harmonic transition-state theory on RPBE//rev-vdW-DF2 gives O-precovered Rh(211) (7.5 × 10¹⁴ O cm⁻²): O2* → 2 O* (slab cell with a surface area of 1.07 nm²) (remark: the layer rearranges into a higher form than its reference, and a lower one may exist; no saddle, as the path falls straight to the products) a log₁₀(k_−1/s⁻¹), reverse step, per site with θ = 1 for each reacting adsorbate, T = 300 °C of -0.2.
HSE06 ΔSCF on r²SCAN geometries gives a Ga atom (with a share of the trapped electrons; neighbours O at 1.87, 1.92 and 1.93 Å; nearest metal Ga at 2.50 Å; 1.6 Å from the defect) at an O vacancy with one H 2.2 Å away (charge -1; as H on metal; the missing O was bonded to 3 Ga; the metals nearest to the vacant site are Ga at 1.6 Å, Ga at 1.6 Å, Ga at 2.5 Å, Ga at 3.2 Å and Ga at 3.3 Å) in amorphous InGaZnO_x (In/Ga/Zn molar ratio 1/3/2) (remark: not checked against measurements; a learned potential made the glass; metals trap two of the electrons, and in HSE06 such forms are almost never as stable as charge +1; without the cell's charged background, about 0.2 eV higher per unit of positive charge) a ΔBE(Ga 2p) relative to the Ga mean in the defect-free film of 0.05 eV.
rev-vdW-DF2 gives MoF6 adsorbed on Mo(110) precovered with 14.3 Al per nm² (1.12 nm² cell) (remark: this method missed its lab check on clean surfaces; an adsorbed state may be short-lived) an adsorption energy (negative values indicate binding) of -3.46 eV and an adsorption energy relative to that on the clean surface (positive = destabilized) of -0.87 eV.
HSE06 on r²SCAN+rVV10 geometries predicts that α-PbO2-type TiO2 with 4 V for Ti and 1 Ti vacancy in 16 formula units (lowest arrangement found, stress-free) (remark: the same calculation in r2SCAN+rVV10 missed its lab check; these methods wrongly put other TiO2 phases below rutile; the α-PbO2-type cell's phonons weren't tested) has an energy relative to rutile of -2.7 meV per formula unit.
r²SCAN on HSE06 geometries gives a vacancy on the O sublattice neighboring a substitutional Sc impurity at the Hf site in monoclinic HfO2 in P21/c (charge 0, spin 1/2, on the O site with 3 Hf at a mean 2.08 Å, about C1 symmetry, nucleus: O with 3 Hf at 2.05 to 2.11 Å, 2.11 Å from the atom with the most spin) (remark: the sign means little, as η is near 1) a nuclear quadrupole coupling constant of ¹⁷O of -1.27 MHz.
r²SCAN+rVV10 predicts that the band of the symmetric N-C stretch of CH3 bonded to N (3 modes per cell) at the reacting site after the step O-H* + Hf(NMe2)4 → O-Hf(NMe2)3* + HNMe2 on (OH + H)/Ge(100)-(2×1) with one pair on every dimer and all pairs oriented alike along the row (1.3 nm² per periodic cell) (remark: the product may have lower forms) has an intensity-weighted mean harmonic frequency of 959 cm-1 and a harmonic wavenumber with deuterium substituted for hydrogen of 829 cm-1.
r²SCAN+rVV10 predicts that the band of the C-C stretch of CH bonded to two C and Ru (the lower in wavenumber of 2 such; one mode per cell) at the reacting site after the step Si-H* + RuCp2 → Si-Ru(C5H5)* + CpH on H-passivated Si(100)-2×1 surface made up of H–Si–Si–H dimers (1.2 nm² per periodic cell) (remark: the product may have lower forms) has an avg. bond length (stretching bonds) of 1.430 Å and a Cartesian interatomic force constant along the bond of 27.6 eV/Å².
RPBE//rev-vdW-DF2 gives Cu(Me-amd) adsorbed on Al-terminated θ-CuAl2(001) precovered with 16.4 H per nm² (1.46 nm² cell, Me-amd: N,N'-dimethylacetamidinate) (remark: the same calculation in rev-vdW-DF2 missed its lab check on clean surfaces; the surface itself rearranges; the layer rearranges into a higher form than its reference, and a lower one may exist; an adsorbed state may be short-lived; it may split as it lands; the search may have missed a lower arrangement of the layer; may include a further rebuilding of the surface) an adsorption energy (negative values indicate binding) of -2.58 eV and an adsorption energy relative to that on the clean surface (positive = destabilized) of 0.83 eV.
r²SCAN with HSE06 band edges gives Ba on Zr's site in HfZrO4 in P-1 (an ordered alloy, with the pure elements as reservoirs) (remark: not converged with the cell's size; not checked against measurements) a defect formation energy E^f for a mid-gap Fermi level of 6.66 eV and a lowest-formation-energy charge state at midgap of -2 e.
r²SCAN on HSE06 geometries gives a substitutional B impurity at the C site neighboring a substitutional Al impurity at the Si site in zinc-blende SiC (3C polytype, charge -1, spin 1/2, about C3v symmetry, nucleus: Si with 4 C at 1.86 to 1.90 Å, 4.89 Å from the atom with the most spin, mean of 3 alike) a Voronoi spin population of the atom of 0.007 electrons.
HSE06 ΔSCF on r²SCAN+rVV10 geometries predicts that an N atom (in C3H8N; bonded to 2 C, and to Al of the surface) of reacted Hf(NEtMe)4 (split into C9H24HfN3 (on Al and N) and C3H8N (on Al)) on bare AlN(10-10) (coverage 0.59 per nm²) (remark: not checked against measurements; other products may be lower) has a XPS chemical shift of N 1s referenced to N bonded to 2 C and one Hf in TEMAHf vapor of -0.10 eV.
r²SCAN predicts that O trapped at a vacancy of Ta in TaSi2 in P6222 (O in 3-fold Si coordination) has a minimum O-Si distance of 1.75 Å and a distance from O to the nearest ideal Ta lattice site (vacant) of 1.35 Å.
HSE06 ΔSCF gives an Al atom (bonded to 5 O at 1.79 to 2.02 Å; bonded to the added O; 2.6 Å into the amorphous Al2O3 from the interface) at interstitial O (charge +1; spin moment 1 μB; 2.2 Å into the amorphous Al2O3 from the interface) in a stack of amorphous Al2O3/amorphous InGa3Zn2O8 heterostructure (remark: atoms' shifts narrowly missed their lab check; one small model of the interface; the mean of any spin-split line; includes a wider rearrangement of the stack; the frozen core made Al's shifts 12% off in test molecules) an Al 2p core-level shift with respect to the mean binding energy in the interior of a-Al2O3 without the defect of 0.17 eV.
PW6B95-D3(BJ)//ωB97X-D3(BJ) gives the gas-phase protolysis ReF6 + HCOOH → Re(HCOO)F5 + HF (remark: the same calculation in ωB97M-V missed its lab check on activation energies; strong spin-orbit coupling is left out) a doublet TS enthalpy relative to isolated reactants (T = 298 K) of 39.9 kJ/mol.
PBEsol on rescaled r²SCAN geometries predicts that a free-standing 1.13 nm thick (112) film of NbAs in I41md (asymmetric slab of 10 atomic layers, ordered Cl adlayer (3.2 atoms/nm²) on the Nb-terminated top surface) (remark: functionals differ widely on its moments) has a max. site magnetic moment of 0.22 Bohr magnetons, a minimum local magnetic moment (negative if antiparallel to the largest) of -0.01 Bohr magnetons and a net magnetic moment per 21-atom cell (sum of atomic moments) of 0.33 Bohr magnetons.
r²SCAN gives a substitutional Ga impurity at the Al site neighboring a substitutional Cl impurity at the O site in corundum (Al2O3) (lowest-energy configuration for each charge state) (remark: not checked against measurements) a charge-state transition level (-/+) referenced to the VBM of 5.83 eV, a pressure coefficient of the (+1/-1) transition level relative to the valence band maximum of 32 meV/GPa and a pressure coefficient of EC − ε(+1/-1) of 17 meV/GPa.
r²SCAN gives BeTe in F-43m (under [110] uniaxial tensile stress) a dilatation at 30% applied strain in tension of 13.5 % and a dilatation at 32.5% applied strain in tension of 14.3 %.
r²SCAN+rVV10 gives layered hexagonal AlN alloyed with Be and Ti (25% and 25% of the cation sublattice, respectively), flat layers imposed (fully relaxed, single Al24Be12Ti12N48 SQS) an effective CN of Al of 4.5, an average length of bonds to Al of 1.929 Å, an effective CN of Be of 3.3, an average length of bonds to Be of 1.792 Å, an effective CN of Ti of 4.5 and an average length of bonds to Ti of 1.958 Å.
PBEsol on HSE06 geometries gives Y on Hf's site next to a vacancy of O in HfSiO4 in I41/amd (charge 0, spin 1/2, about Cs symmetry, nucleus: O with 1 Si at 1.62 Å and 2 Hf at 2.22 to 2.24 Å, 1.62 Å from the atom with the most spin) (remark: this charge is never the stable one) an a_iso(¹⁷O) of -51.8 MHz, an anisotropic ¹⁷O hyperfine coupling constant b (A∥ = a + 2b) of -13.6 MHz, a nuclear quadrupole coupling constant of ¹⁷O of 3.39 MHz and a Voronoi spin population of the atom of 0.088 electrons.
r²SCAN predicts that GaN (space group P6_3mc) doped with 6.1×10²⁰ cm⁻³ of Hf replacing 1.39% of the Ga atoms (periodic dopants in the neutral charge state, lattice vectors of the r2SCAN-relaxed undoped host, spin-orbit effects omitted) (remark: the same calculation in HSE06 missed its lab check) has a ΔEBM (pristine host, rigid-band model, equal electron density) of 1.088 eV, an optical effective mass of the undoped host in the rigid-band approximation at the same electron concentration of 0.370 m₀ and an unscreened plasma energy of the undoped host in the rigid-band approximation at the same electron concentration of 1.51 eV.
LAK with a full core hole on r²SCAN geometries gives an O atom (neighbours Ga at 1.88 Å (which has 4 O), In at 2.05 Å (5 O), In at 2.36 Å (7 O), In at 2.44 Å (6 O); 2.31 Å from the defect) at an O vacancy (charge +2; the missing O was bonded to 3 In and 1 Ga; nearest metals In at 2.4 Å, In at 2.4 Å, In at 2.5 Å, Ga at 2.6 Å and Ga at 2.6 Å) in amorphous In-Ga-Zn oxide (In:Ga:Zn = 2:3:1) (1 eV broadening, energy scale calibrated to ZnO's measured peak) (remark: such values missed their lab check; a learned potential made the glass; includes a lasting rearrangement of the glass) an E_onset (O K-edge, σ = 0.25 Mb) of 531.80 eV, an absorption-weighted mean photon energy ⟨E⟩ at the O K edge from 528 to 548 eV of 538.39 eV, a X-ray absorption peak energy Ep (O K edge, 1st of 4 peaks) of 533.6 eV, a hν at the 2nd of 4 O K-edge absorption maxima of 536.4 eV, a hν at O K-edge XAS peak 3 of 4 of 539.0 eV and a photon energy of the 4th of 4 absorption maxima at the oxygen K edge of 543.8 eV.
r²SCAN+rVV10 predicts that polar o-ZrO2 with 12.5% of the cations replaced by Ce ((001) film with εxx = εyy = 0% in the film plane, one Zr28Ce4O64 SQS supercell, homogeneous reversal, former spacer layers carrying the polarization afterwards and former polar layers acting as spacers) (remark: this method missed its lab check; real films switch at far lower fields) has an intrinsic Ec from the steepest slope of the path (forward) of 6.8 MV/cm and an Ec,int from the path's maximum slope, backward direction of 6.0 MV/cm.
RPBE at r²SCAN's lattice gives a vacancy on the O sublattice neighboring a substitutional Al impurity at the Si site in Si2N2O in Cmc21 (charge -1, C1 symmetry, local vibrational mode: the highest of 2, mostly of atoms other than the defect's Al, in a phonon gap) (remark: its lab check passed, but had no case like this) an ω_harm of 852 cm-1.
r²SCAN ΔSCF on r²SCAN+rVV10 geometries predicts that an N atom (in C6H18N3Zr; bonded to 2 C and Zr; one of 3 alike) of the adsorbed product of the step N-H* + Zr(NMe2)4 → N-Zr(NMe2)3* + HNMe2 on α-cristobalite SiO2(101) with 4.9 NH2 per nm² (coverage 0.61 per nm²) (remark: not checked against measurements; one of several forms of this termination; the surface is metastable, as it has a lower form; the product may have lower forms) has a ΔEb(N 1s) vs. gas-phase Zr[N(CH3)2]4 (N bonded to 2 C and Zr) of -0.99 eV, a ΔEB(N 1s), initial-state part (vs. N bound to 2 C and Zr in gas-phase Zr(NMe2)4) of -0.41 eV and a final-state (screening) part of the N 1s shift relative to N bonded to 2 C and Zr in gaseous Zr(NMe2)4 of -0.58 eV.
r²SCAN predicts that an O atom (bonded to 1 In, 2 Ga and 1 Zn; 2.79 Å from the defect) at an O vacancy holding one H (charge -1; as H on metal; the missing O was bonded to 1 In, 1 Ga and 2 Zn; nearest metals Zn at 1.6 Å, Ga at 1.7 Å, Zn at 2.0 Å, In at 2.6 Å and Zn at 3.2 Å) in amorphous InGaZnO_x (In/Ga/Zn molar ratio 4/2/3) (remark: such values missed their lab check; a learned potential made the glass; it may ionize in a larger cell; metals trap two of the electrons, and in HSE06 such forms are almost never as stable as charge +1) has a nuclear quadrupole coupling constant C_Q of ¹⁷O of -1.92 MHz and an EFG asymmetry parameter η of 0.60.
G0W0@ωB97X-D3(BJ)//ωB97X-D3(BJ) gives gaseous InH2(SiMe3) (name: dihydrido(trimethylsilyl)indium) (remark: not checked against measurements) an electron binding energy of occupied level 8, numbered downward from the highest with degenerate levels taken together of 15.8 eV, an electron binding energy of occupied level 9, numbered downward from the highest with degenerate levels taken together of 22.1 eV, an electron binding energy of occupied level 10, numbered downward from the highest with degenerate levels taken together of 23.0 eV, an electron binding energy of occupied level 11, numbered downward from the highest with degenerate levels taken together of 23.8 eV and an electron binding energy of occupied level 12, numbered downward from the highest with degenerate levels taken together of 24.1 eV.
r²SCAN+rVV10 predicts that the etch step CCl4(g) → CCl3 (on 1 Ru) + Cl (on 1 Ru), where the CCl3 is held only through its Cl, with no bond from its C to the surface (CCl4 breaking its C-Cl bond) on clean RuO2(110) (1.18 nm² slab cell) (remark: r2SCAN+rVV10's magnetism here may be an artefact) has an interatomic Cl-C distance in the activated complex (bond cleaved by the reaction) of 2.42 Å and a lower-bound estimate of the imaginary harmonic frequency at the transition state of 113 cm-1.
rev-vdW-DF2//r²SCAN+rVV10 predicts that the ligand transfer F* + Zn(acac)2 → acac* + ZnF(acac), which hands acac to the added Al atom (originally bonded to 5 F) on AlF3/α-AlF3(01-12) with one AlF3 unit added (1.92 nm² slab cell) (remark: not checked against measurements; the product has a lower form) has a net reaction energy including product desorption, relative to the separated reactants of 0.21 eV.
r²SCAN predicts that a Ga atom (bonded to 4 O at 1.82 to 1.85 Å) in non-crystalline Ga-Zn oxide of metal composition Ga:Zn = 1:1 (undefected host, quenched structure no. 8) (remark: such values missed their lab check; a learned potential made the glass; the sign means little, as η is near 1) has a ⁷¹Ga C_Q of -12.1 MHz and an EFG asymmetry parameter η of 0.91.
HSE06-D3(BJ) on r²SCAN+rVV10 geometries predicts that monolayer MgBr2 on monolayer GaSe in antiparallel AbbA CbA stacking (sites labeled bottom to top, uppercase for anions and lowercase for cations, strained to the same lattice parameter) (remark: not checked against measurements; sensitive to the layer spacing, which this method didn't relax) has an E − E(AbbA BaC) of -2.69 meV per unit cell.
r²SCAN predicts that an O atom (bonded to 2 Ga and 1 Zn; 2.50 Å from the defect) at interstitial H (charge +1; as a hydroxyl; nearest metals Ga at 2.3 Å, In at 2.8 Å, Ga at 3.0 Å, Zn at 3.1 Å and Ga at 3.2 Å) in amorphous InGaZnO_x (In/Ga/Zn molar ratio 1/4/1) (remark: not checked against measurements; a learned potential made the glass; includes a lasting rearrangement of the glass; without the cell's charged background, about 0.2 eV higher per unit of positive charge; with the core hole its sign may differ) has an initial-state O 1s core-level binding energy shift relative to the O average in the defect-free film of 0.41 eV and a ΔEB(O 1s, initial state) with respect to the same site in the defect-free cell of 0.34 eV.
r²SCAN+rVV10 predicts that Sr:HfO2, monoclinic P21/c, with Sr on 3.12% of cation sites, compensating V_O on 1.56% and uncompensated V_O on 3.12% of O sites (fully relaxed, single Hf31SrO61 SQS) has a Born effective charge Z* of Sr (average) of 2.51 e, a Born effective charge Z* of Hf (average) of 5.01 e and a Born effective charge Z* of O (average) of -2.59 e.